Simulation summary

We ran DFT (r2SCAN) on an O atom (bonded to 3 Ga; 1.90 Å from the defect) at interstitial H (charge -1; as a hydroxyl; nearest metals Ga at 2.3 Å, Ga at 2.5 Å, Ga at 2.6 Å, Ga at 2.7 Å and Ga at 2.9 Å) in In-Ga-O in the amorphous phase (In:Ga at. ratio 1:5) (remark: not checked against measurements; a learned potential made the glass; metals trap two of the electrons, and in HSE06 such forms are almost never as stable as charge +1; includes a lasting rearrangement of the glass; without the cell's charged background, about 0.2 eV higher per unit of positive charge; with the core hole its sign may differ) and found that its initial-state O 1s core-level binding energy shift relative to the O average in the defect-free film is -0.72 eV and its initial-state contribution to the O 1s binding energy shift, referenced to the same atom with no defect present is -0.93 eV.

We ran r2SCAN+rVV10 on perovskite-type SrTiO₃ in which calcium replaces 4 of the strontium atoms in 8 formula units ((111) thin film with +2% in-plane biaxial strain, single quasirandom configuration, P1 space group) (remark: not checked against measurements) and found that its maximum atomic displacement of O relative to its ideal position is 0.41 Å.

When V_O containing one H in amorphous In_1Ga_1Sn_1O_x is calculated with DD-PBE0 (remark: a learned potential made the glass; not checked against measurements; in r2SCAN it would probably ionise first at some sites), the site-to-site spread (SD) of the lowest single-jump barrier, metal-site H to OH, q = +1 is 0.53 eV.

We ran r2SCAN+rVV10 on Sc/1H-WSe₂ free-standing monolayer with two adjacent top-face Se monovacancies (one Sc atom) (at the saddle point for penetration through the sheet) and found that its z (mid-plane of the sheet = 0) is 0.32 Å, its Bader charge of Sc is 1.37 e, its μ_Sc (Hirshfeld) is 0.23 μB, its total spin magnetic moment is 1 μB, its nearest-neighbour Sc–W distance is 2.53 Å and its nearest-neighbour Sc–Se distance is 2.57 Å.

When the band of the umbrella of CH3 bonded to N (mixed with the antisymmetric deformation of CH3 bonded to Si; 2 modes per cell) at the reacting site after the step SiMe3(NMe2) → SiMe3* + NMe2* on clean Cu(110) (cell covering 1.1 square nanometres) is calculated with DFT-PBEsol (remark: not checked against measurements; the product may have lower forms), the absolute IR intensity A per cell (E-field perpendicular to the surface) is 0.4 km/mol.

We ran r2SCAN+rVV10 on rev-vdW-DF2 geometries on an ordered monolayer of the carboxylic acid C12H22O2 (R-COOH → RCOO* + ½ H2, R = undec-10-enyl) on clean Au(111) (remark: not checked against measurements; without the herringbone reconstruction; a small difference, which magnifies errors) and found that its ΔE per added molecule (3.92 → 4.58 molecules/nm², ΔE < 0 favorable) is -0.7 eV and its ΔE per added molecule (4.58 → 5.49 molecules/nm², ΔE < 0 favorable) is -1.5 eV.

When SiH(CH₃)₃ adsorbed on Mo(110) with an Cl precoverage of 8.0 nm⁻² (1.12 nm² of surface per periodic cell) is calculated with rev-vdW-DF2, the C–Si bond length in the adsorbate is 1.88 Å and the Si–H bond length in the adsorbate is 1.50 Å.

When the reaction AlCl* → Al* + Cl* on Al/Rh-terminated RhAl(110) precovered with 7.9 P per nm² (1.01 nm² of surface per periodic cell) is calculated with harmonic transition-state theory on r2SCAN+rVV10//rev-vdW-DF2 (remark: the same calculation in rev-vdW-DF2 missed its lab check on clean surfaces' barriers; the surface itself rearranges; the layer rearranges into a lower form than its reference; the layer has a lower arrangement that the search missed; the barrier may be too high, as the path starts above the reactants' lowest state; counts from the reactant's rearranged layer; the top may be too high, as its layer is in a higher form than the reactant's; the search may have missed a lower arrangement of the layer), the log₁₀ of the forward rate constant k_f (s⁻¹) at 200 °C is -12.0, the log₁₀ of the forward rate constant k_f (s⁻¹) at 300 °C is -7.7 and the log₁₀ of the forward rate constant k_f (s⁻¹) at 400 °C is -4.6.

When initially bare diamond(100), with symmetric dimers (2×1), after adsorbing 4.0 HF per nm² (1.01 nm² cell) is calculated with r2SCAN+rVV10 (remark: from a provisional projection; r2SCAN+rVV10's magnetism here may be an artefact), the mean H-C ICOHP for added H bonded to 1 C is -8.31 eV and the average H–C ICOBI of added H atoms coordinated to 1 C is 0.90.

When gaseous Zr(OiPr)3 (name: triisopropoxozirconium) is calculated with G0W0@ωB97X-D3(BJ)//ωB97X-D3(BJ) (remark: not checked against measurements), the binding energy of occupied level 1 counted down from the HOMO, degenerate levels counted once is 5.9 eV, the binding energy of occupied level 2 counted down from the HOMO, degenerate levels counted once is 9.9 eV, the binding energy of occupied level 3 counted down from the HOMO, degenerate levels counted once is 10.0 eV, the binding energy of occupied level 4 counted down from the HOMO, degenerate levels counted once is 10.4 eV, the binding energy of occupied level 5 counted down from the HOMO, degenerate levels counted once is 12.8 eV and the binding energy of occupied level 6 counted down from the HOMO, degenerate levels counted once is 13.4 eV.

We ran PBEsol ΔSCF on r2SCAN+rVV10 geometries on a C atom (in C4H12NSi; bonded to 3 H and C; one of 2 alike) of the adsorbed product of the step N-H* + SiH2(NEt2)2 → N-SiH2(NEt2)* + HNEt2 on (111) face of TiN with NH filling all positions of the missing next nitrogen layer (at a coverage of 1.08/nm²) (remark: its lab check passed, but had no case like this; an idealized termination; the product may have lower forms; the hole is probably overscreened in this small cell; a charge-transfer final state, so the main line may lie higher) and found that its binding energy of the C 1s photoemission line (zero at the Fermi level, calibrated using one measured line) is 286.28 eV.

We ran harmonic transition-state theory on RPBE//rev-vdW-DF2 on the reaction Al(N(CH3)2)2(iPr-amd)* → Al(N(CH3)2)(iPr-amd)* + N(CH3)2* on Al/Cu-terminated θ-CuAl2(101) (iPr-amd: N,N'-diisopropylacetamidinate) (remark: the reactant is unbound in this method, so this means little) and found that its log₁₀ of the forward rate constant k_f (s⁻¹) at 200 °C is 10.0, its log₁₀ of the forward rate constant k_f (s⁻¹) at 300 °C is 10.5 and its log₁₀ of the forward rate constant k_f (s⁻¹) at 400 °C is 10.9.

When an In atom (neighbours O at 2.03, 2.10, 2.10, 2.29 and 2.36 Å; nearest metal Zn at 3.08 Å; 2.25 Å from the defect) at an O vacancy (charge +2; the missing O was bonded to 1 In and 1 Ga; nearest metals In at 2.3 Å, Zn at 2.9 Å, Ga at 3.1 Å, In at 3.2 Å and In at 3.3 Å) in InGaZnO₄ quenched into the amorphous state at 3 K ps⁻¹ is calculated with HSE06 ΔSCF on r2SCAN geometries (remark: not checked against measurements; a learned potential made the glass; includes a lasting rearrangement of the glass; without the cell's charged background, about 0.2 eV higher per unit of positive charge), the In 3d chemical shift in binding energy, referenced to the average of all In sites in the defect-free film is 0.70 eV.

When In substituting for Se in free-standing monolayer 1T-PtSe₂ is calculated with r2SCAN+rVV10 (remark: depends on the cell's size; a lower bound, as the guest's own compounds aren't counted; not checked against measurements), the Pt-rich formation energy for charge state q = 0, with indium supplied from solid In is 1.08 eV and the Se-rich formation energy for charge state q = 0, with indium supplied from solid In is 1.62 eV.

When an O atom (bonded to 1 Ga and 2 Zn; 2.43 Å from the defect) at an O vacancy (charge +2; the missing O was bonded to 4 Zn; nearest metals Zn at 2.0 Å, Zn at 2.2 Å, Zn at 2.6 Å, Zn at 2.9 Å and Zn at 3.3 Å) in Ga-Zn-O in the amorphous phase (Ga:Zn at. ratio 1:5) is calculated with HSE06 on r2SCAN geometries (remark: such values missed their lab check; a learned potential made the glass), the ¹⁷O quadrupole coupling constant (C_Q) is 4.72 MHz.

When the reaction Y* + 3 CH3SH(g) → Y vacancy holding 3 H + Y(SCH3)3(g) at a top Y atom (originally bonded to 5 O) on clean bixbyite Y₂O₃(111) (simulation cell with a 1.94 nm² cross-section parallel to the surface) is calculated with RPBE//r2SCAN+rVV10 (remark: r2SCAN+rVV10 missed its lab check on which materials etch), the total reaction energy per atom removed is 2.01 eV.

We ran DFT-PBEsol on the band of the bend of OH bonded to two Hf (the 2nd highest in wavenumber of 5 such; one mode per cell) at the reacting site after the step O-H* + O-HfCl3* → (O)2HfCl2* + HCl (earlier: HfCl4 binds at O-H and loses Cl as HCl) on amorphous HfO2 with 6.7 OH per nm² (1.2 nm² cell) (remark: such values missed their lab check in r2SCAN+rVV10; one small patch, and a learned potential made the glass; the product may have lower forms) and found that its band position (harmonic approximation) is 875 cm⁻¹.

We ran DFT (r2SCAN) on a Zn atom (neighbours O at 1.90, 2.01 and 2.03 Å; H at 1.57 Å; nearest metal Zn at 2.79 Å; 1.57 Å from the defect) at an O vacancy with one H 3.2 Å away (charge -1; as H on metal; the missing O was bonded to 1 In, 1 Ga and 2 Zn; the metals nearest to the vacant site are Ga at 1.5 Å, In at 1.9 Å, Zn at 2.2 Å, In at 3.0 Å and In at 3.6 Å) in amorphous In-Ga-Zn oxide (In:Ga:Zn = 2:1:2) (remark: such values missed their lab check; a learned potential made the glass; metals trap two of the electrons, and in HSE06 such forms are almost never as stable as charge +1) and found that its zinc-67 quadrupolar coupling C_Q is 29.4 MHz and its electric-field-gradient (EFG) asymmetry η is 0.15.

We ran transition-state theory on HSE06-D3(BJ)//r2SCAN+rVV10 with a ωB97M-V cluster correction on the reaction O-SiCl3* + H2O2 → O-SiCl2(OOH)* + HCl (co-reactant's ligand exchange; following O-H* + SiCl4 → O-SiCl3* + HCl; the grafted Si is bonded to one O of the surface) on low-cristobalite SiO₂(101) carrying 4.9 single (Q³) SiOH groups per 100 Å² (calculated in a cell of 1.63 square nanometers) (remark: r2SCAN+rVV10 missed its lab check on barriers) and found that its log10 of the first-order rate constant in s⁻¹ for barrier crossing from the adsorbed state at 300 °C is 2.5 and its log10 of the first-order rate constant in s⁻¹ for barrier crossing from the adsorbed state at 400 °C is 3.7.

We ran HSE06 on r2SCAN+rVV10 geometries on parallel bilayer of ZnBr₂ in the CdI₂ structure on ZrSe₂, stacking AbC–AbC (sites labeled bottom to top, uppercase for anions and lowercase for cations, strained to the same lattice parameter) (remark: not checked against measurements) and found that its computed VBM–CBM gap is 1.09 eV.

When wurtzite ZnO with Be on 25% of the cation sites ((0001) film at +1% biaxial strain, one quasi-random Zn36Be12O48 cell, uniform polarization reversal through the layered hexagonal structure) is calculated with r2SCAN+rVV10, the volume per cation site (TS) is 20.56 Å^3, the c/a at the transition state is 1.564 and the computed VBM–CBM gap (at the transition state) is 2.15 eV.

When an O atom (neighbours In at 2.04 Å (which has 5 O), In at 2.15 Å (4 O), In at 2.18 Å (5 O); 3.32 Å from the defect) at an O vacancy holding one H (charge -1; as H on metal; the missing O was bonded to 3 In and 1 Zn; nearest metals In at 1.9 Å, In at 2.1 Å, In at 2.6 Å, Zn at 2.7 Å and In at 2.9 Å) in In-Zn-O in the amorphous phase (In:Zn at. ratio 2:1) is calculated with r2SCAN ΔSCF (remark: not checked against measurements; a learned potential made the glass; it may ionize in a larger cell; metals trap two of the electrons, and in HSE06 such forms are almost never as stable as charge +1; without the cell's charged background, about 0.2 eV higher per unit of positive charge), the O 1s chemical shift in binding energy, referenced to the average of all O sites in the defect-free film is -0.53 eV.

We ran r2SCAN on HSE06 geometries on the Pb_Zr defect in baddeleyite (O₂Zr) (charge -1, spin 1/2, about C1 symmetry, nucleus: O with 2 Zr at 2.00 to 2.10 Å and 1 Pb at 2.19 Å, 2.19 Å from the atom with the most spin) (remark: this charge is never the stable one) and found that its e²qQ/h for ¹⁷O is -2.67 MHz and its net unpaired spin inside the atomic Voronoi polyhedron is 0.092 electrons.

We ran r2SCAN+rVV10 on one Nb atom adsorbed on clean p(2×2)-reconstructed Si(100) with asymmetric dimers (remark: this method missed its lab check on barriers; assumes that the spin changes freely along the path) and found that its adatom migration barrier for hopping in the most favorable direction is 1.657 eV.

When an In atom (neighbours O at 2.07, 2.11 and 2.14 Å; nearest metal Ga at 3.01 Å; 2.21 Å from the defect) with the most spin in its sphere at an O vacancy holding one H (charge 0; as H on metal; the missing O was bonded to 2 In and 2 Ga; nearest metals Ga at 1.9 Å, Ga at 2.1 Å, In at 2.2 Å, In at 2.6 Å and Ga at 3.4 Å) in In-Ga-O in the amorphous phase (In:Ga at. ratio 2:1) is calculated with DFT (r2SCAN) (remark: not checked against measurements; a learned potential made the glass; the structure isn't a minimum in HSE06; it may ionize in a larger cell; this method's Ga and In couplings were 30 to 70% too small in two measured radicals; the isotropic part lacks core polarization; this form is never the stable one in HSE06), the ¹¹⁵In Fermi contact hyperfine coupling is 4619 MHz, the smallest-magnitude eigenvalue of the In-115 hyperfine matrix is 4543 MHz, the ¹¹⁵In hyperfine coupling tensor principal component (intermediate in magnitude) is 4546 MHz and the principal value of A(¹¹⁵In) with the largest magnitude is 4769 MHz.

We ran binary-encounter-Bethe (BEB) theory on G0W0 levels//ωB97X-D3(BJ) on gaseous SiHClI (name: chloroiodosilyl radical) (remark: not checked against measurements) and found that its total ionization cross section at an incident electron energy of 10 eV is 0.157 Å², its total ionization cross section at an incident electron energy of 12 eV is 1.01 Å², its total ionization cross section at an incident electron energy of 15 eV is 3.10 Å², its total ionization cross section at an incident electron energy of 20 eV is 6.37 Å², its total ionization cross section at an incident electron energy of 30 eV is 10.3 Å² and its total ionization cross section at an incident electron energy of 50 eV is 12.6 Å².

When the second transition state in the aqueous oxidation of the Si-H bond of Si(SiH3)3-H (a cluster model of silicon) by HO2⁻ (2 further explicit waters, etchant at 1 mol/L, multistep oxidation; at this point: H-O forms, Si-H breaks, O-O breaks and H transfer) is calculated with ωB97M-V/SMD//B3LYP-D4 (remark: probably too high, as this functional overestimates saddles with a long O-O bond), the Wiberg bond index of the Si–H bond to the leaving group is 0.57, the intrinsic atomic orbital partial charge on the central silicon atom is 0.40 e and the intrinsic atomic orbital (IAO) charge of the departing hydrogen is -0.09 e.

We ran r2SCAN with a full core hole on an O atom (neighbours Zn at 1.97 Å (which has 4 O), In at 2.09 Å (4 O), In at 2.16 Å (6 O), Zn at 2.23 Å (4 O); 2.84 Å from the defect) at an O vacancy (charge 0; the missing O was bonded to 3 In; nearest metals In at 2.0 Å, In at 2.3 Å, In at 2.6 Å, Zn at 3.2 Å and Zn at 3.3 Å) in In-Zn-O in the amorphous phase (In:Zn at. ratio 1:1) (broadening width 1 eV, energies corrected to reproduce the experimental peak in ZnO) (remark: such values missed their lab check; a learned potential made the glass; it may ionize in a larger cell) and found that its O K-edge absorption threshold (taken at a cross-section of 0.25 Mb) is 531.22 eV, its centroid energy of the O K-edge absorption spectrum between 528 and 548 eV is 538.50 eV, its energy of the 1st of 4 peaks in the oxygen K-edge X-ray absorption spectrum is 534.5 eV, its position of the 2nd of 4 oxygen K-edge absorption peaks is 540.3 eV, its position of the 3rd of 4 oxygen K-edge X-ray absorption peaks is 544.4 eV and its O K-edge XANES peak energy (peak 4 of 4) is 547.2 eV.

We ran PBEsol on r2SCAN geometries on interstitial Pd in amorphous HfO₂ (E_F − E_VBM = E_g/2) (remark: not checked against measurements; a learned potential made the glass) and found that its most stable charge state is 0.00 e.

We ran DFT (r2SCAN) on Sb on Ta's site in TaN in P-6m2 (remark: not checked against measurements) and found that its Sb impurity formation energy, referenced to bulk Sb and bulk Ta is 6.11 eV.

We ran r2SCAN on r2SCAN+rVV10 geometries on one NH3 molecule in Si-rich a-SiN:H with 13 at.% H (Si₅₂N₅₆H₁₆ model) (remark: not checked against measurements; the glass is a bond-switching model; for the intact gas, which may also react with the glass) and found that its binding energy at the deepest site in the host (free gas as zero, negative if bound, median across 5 cells) is -0.27 eV.

We ran rev-vdW-DF2 on Al(N(CH₃)₂)2F on Al-terminated D0_23 ZrAl₃(110) (remark: this method missed its lab check on binding energies) and found that its ΔG_ads (harmonic approximation, 200 °C, 10 Pa) is -1.52 eV, its ΔG_ads (harmonic approximation, 300 °C, 10 Pa) is -1.20 eV and its ΔG_ads (harmonic approximation, 400 °C, 10 Pa) is -0.89 eV.